BaHgTe2 (Pca21, no. 29) by r2SCAN+rVV10 => shear modulus G 9 GPa, Young's modulus of elasticity 24 GPa